Simulation summary

[r²SCAN on r²SCAN+rVV10 geometries] pristine Cu(111), intact adsorbed SiMe2(OMe)2, adsorbate coverage of 1.14 per nm²: work function with the adsorbate present = 3.16 eV
[r²SCAN on r²SCAN+rVV10 geometries] TiN(111) slab capped by a complete layer of NH in place of the next N plane, adsorbed product of the step N-H* + AlMe3 → N-AlMe2* + CH4, adsorbate coverage of 1.08 per nm² (remark: an idealized termination; the product may have lower forms): work function with the adsorbate present = 3.55 eV
[r²SCAN on r²SCAN+rVV10 geometries] O-covered Ir(111) (0.25 ML, fcc sites, 2×2), intact adsorbed (1,5-cyclooctadiene)(ethylcyclopentadienyl)iridium, adsorbate coverage of 0.98 per nm²: work function with the adsorbate present = 3.83 eV